[r²SCAN] rhombohedral ordered Sn0.125Si0.375Ge0.5 [No. 160], -1.5% biaxial strain in the (0001) plane: DOS near EF (about ±0.2 eV) = 0.050 states/eV per atom
[LDA (VWN)] trigonal PtCu2 intermetallic [No. 164]: DOS near EF (about ±0.2 eV) = 0.377 states/eV per atom, average electron speed at the Fermi level = 7.919 10⁵ m/s
[PW91] AlB2-type HfB2 [P6/mmm]: DOS near EF (about ±0.2 eV) = 0.096 states/eV per atom
[GGA-PBEsol] trigonal praseodymium oxide (Pr2O3) [No. 164], -1% uniaxial strain along [0001]: DOS near EF (about ±0.2 eV) = 2.243 states/eV per atom, near-EF spin polarization = 100 %, maximum local spin moment = 1.858 μ_B, E_strain = 0.461 meV/atom, σ (uniaxial, tension positive) = -1.045 GPa
[GGA-PBEsol] cubic Ni3Pd intermetallic [No. 225]: DOS near EF (about ±0.2 eV) = 1.648 states/eV per atom, average electron speed at the Fermi level = 2.157 10⁵ m/s, near-EF spin polarization = -69.35 %, maximum local spin moment = 0.676 μ_B
[LDA] Al4NSb3 [Cmmm] (remark: doubtful: it relaxed to a cell whose proportions differ from the given one's by over 8%): DOS near EF (about ±0.2 eV) = 0.412 states/eV per atom
[WC] tetragonal molybdenum titanium telluride (MoTiTe4) [No. 123], +0.75% biaxial strain in the (001) plane: DOS near EF (about ±0.2 eV) = 1.097 states/eV per atom, near-EF spin polarization = 6.38 %, maximum local spin moment = 1.302 μ_B
[rev-vdW-DF2] trigonal NbW2 intermetallic [No. 164]: DOS near EF (about ±0.2 eV) = 0.450 states/eV per atom, average electron speed at the Fermi level = 8.271 10⁵ m/s
[rev-vdW-DF2] hexagonal MoPtSe2Te2 [No. 187]: DOS near EF (about ±0.2 eV) = 0.376 states/eV per atom
[GGA-PBE] Pd2In [P63/mmc], at 6 GPa: DOS near EF (about ±0.2 eV) = 0.351 states/eV per atom
[PBE+D3(BJ)] hexagonal titanium sulfide (TiS2) [No. 186]: DOS near EF (about ±0.2 eV) = 0.175 states/eV per atom
[SCAN] tetragonal titanium niobium vanadium nitride (Ti2Nb2VN5) [No. 107], -2% biaxial strain in the (100) plane: DOS near EF (about ±0.2 eV) = 0.484 states/eV per atom
[PW91] hexagonal Ni3Ti3GeSi2 [No. 189], at 12 GPa: DOS near EF (about ±0.2 eV) = 0.591 states/eV per atom
[GGA-PBE] VSi3 [Pm-3n]: DOS near EF (about ±0.2 eV) = 0.562 states/eV per atom, near-EF spin polarization = -59.52 %, maximum local spin moment = 1.068 μ_B
[WC] orthorhombic niobium molybdenum nitride (Nb3MoN4) [No. 25]: DOS near EF (about ±0.2 eV) = 0.279 states/eV per atom
[PW91] orthorhombic Re3Co5 intermetallic [No. 25], +2.4% biaxial strain in the (010) plane: DOS near EF (about ±0.2 eV) = 1.017 states/eV per atom, near-EF spin polarization = -21.91 %, maximum local spin moment = 1.388 μ_B
[LDA] hexagonal Ni2In [P63/mmc] (remark: doubtful): DOS near EF (about ±0.2 eV) = 0.614 states/eV per atom
[PBE+D3] trigonal CdAu2GeO4 [No. 164]: DOS near EF (about ±0.2 eV) = 0.548 states/eV per atom
[GGA-PBEsol] rhombohedral iron aluminum oxide (FeAlO3) [No. 155] (remark: not the ground state): DOS near EF (about ±0.2 eV) = 0.597 states/eV per atom, near-EF spin polarization = -5.87 %, maximum local spin moment = 3.524 μ_B
[vdW-DF-cx] GeSi6C [Cm]: DOS near EF (about ±0.2 eV) = 0.061 states/eV per atom
[GGA-PBE] rhombohedral RhPt intermetallic [No. 166]: DOS near EF (about ±0.2 eV) = 1.657 states/eV per atom, average electron speed at the Fermi level = 4.342 10⁵ m/s
[RPBE] trigonal PtCu intermetallic [No. 156], +1.5% biaxial strain in the (0001) plane: DOS near EF (about ±0.2 eV) = 0.584 states/eV per atom
[GGA-PBE] PbHg3SeTe3 [P4/mmm], at 3 GPa (remark: doubtful): DOS near EF (about ±0.2 eV) = 0.395 states/eV per atom
[rev-vdW-DF2] Cd4S2SeTe [P4mm]: DOS near EF (about ±0.2 eV) = 0.125 states/eV per atom